## rutile-type TiO2, strained (111) film, lattice-matched in plane to WO2, C2/c structure
DD-PBE0 on r²SCAN+rVV10 geometries results
remark: not checked against measurements
theoretical band-gap energy: 3.42 eV

## wurtzite GaN doped with Mg on 6.25% of cation sites and charge-compensated by vacancies on 2.08% of the N sites, fully relaxed, single Ga45Mg3N47 SQS
DFT-r2SCAN results
remark: the same calculation in HSE06 missed its lab check
theoretical band-gap energy (counting any defect levels): 1.23 eV

## polar orthorhombic (Pca21) Hf0.5Zr0.5O2 with Sc on 6.25% of the cation sites and compensating vacancies on 1.56% of the O sites, film orientation (001), 0% biaxial strain, single quasi-random Hf15Zr15Sc2O63 supercell, lowest unconstrained path located for switching 32 formula units
HSE06 on r²SCAN+rVV10 geometries results
theoretical band-gap energy (at the transition state): 5.28 eV

## polar orthorhombic (Pca21) Hf0.5Zr0.5O2 with Y on 12.5% of the cation sites and compensating vacancies on 3.12% of the O sites, stress-free, one quasi-random Hf14Zr14Y4O62 cell, lowest unconstrained path found for polarization reversal in 32 formula units
HSE06 on r²SCAN+rVV10 geometries results
theoretical band-gap energy (at the transition state): 5.36 eV

## polar orthorhombic (Pca21) Hf0.5Zr0.5O2 with Nd on 12.5% of the cation sites and compensating vacancies on 3.12% of the O sites, fully relaxed, single Hf14Zr14Nd4O62 SQS
DFT-r2SCAN results
remark: not checked against measurements; 4f levels left out
theoretical band-gap energy (counting any defect levels): 4.14 eV

## 180° domain wall on the (31-40) plane in wurtzite MgS, IDB* with kinks 3.5 u.c. apart, migration step = shift of the existing kinks
HSE06 on r²SCAN+rVV10 geometries results
remark: not checked against measurements; small changes of the gap are unreliable
theoretical band-gap energy (of a single domain, on the supercell's k-mesh): 4.52 eV
theoretical band-gap energy (with the walls, on the supercell's k-mesh): 4.47 eV
upward shift of the valence band top from its single-domain position: 0.06 eV
conduction band edge relative to a single domain's: 0.01 eV

## polar orthorhombic (Pca21) ZrO2 with Gd on 6.25% of the cation sites and compensating vacancies on 1.56% of the O sites, stress-free, one quasi-random Zr30Gd2O63 cell, lowest unconstrained path found for polarization reversal in 32 formula units
HSE06 on r²SCAN+rVV10 geometries results
remark: 4f levels left out
theoretical band-gap energy (at the transition state): 5.43 eV

## P42/nmc tetragonal Hf0.5Zr0.5O2, In on 12.5% of cation sites, compensating O vacancies on 3.12% of O sites, fully relaxed, single Hf14Zr14In4O62 SQS
DFT-HSE06 results
remark: not checked against measurements; the tetragonal cell is distorted, and is tetragonal only on average
theoretical band-gap energy (counting any defect levels): 4.90 eV

## scandium and tantalum co-doped HfO2, monoclinic P21/c polymorph, 6.25% and 6.25% of cation sites respectively, fully relaxed, single Hf28Sc2Ta2O64 SQS
r²SCAN+rVV10 results
remark: not checked against measurements
theoretical band-gap energy (counting any defect levels): 4.13 eV

## aluminum- and silicon-doped Pca2_1 ZrO2 with the two dopants on 6.25% and 3.12% of the cation sites respectively and 1.56% of the O sites vacant for charge compensation, fully relaxed, single Zr29Al2SiO63 SQS
DFT-r2SCAN results
remark: not checked against measurements; the polar phase is strongly distorted
theoretical band-gap energy (counting any defect levels): 4.08 eV

## polar orthorhombic (Pca21) Hf0.5Zr0.5O2 with La on 12.5% of the cation sites and compensating vacancies on 3.12% of the O sites, (001) film, in-plane biaxial strain 0%, a single quasi-random Hf14Zr14La4O62 configuration
HSE06 on r²SCAN+rVV10 geometries results
remark: not checked against measurements
theoretical band-gap energy (counting any defect levels): 5.30 eV

## wurtzite AlN doped with Ca on 12.5% of cation sites and charge-compensated by vacancies on 4.17% of the N sites, fully relaxed, single Al42Ca6N46 SQS
DFT-PBEsol results
remark: the same calculation in HSE06 missed its lab check
theoretical band-gap energy (counting any defect levels): 0.68 eV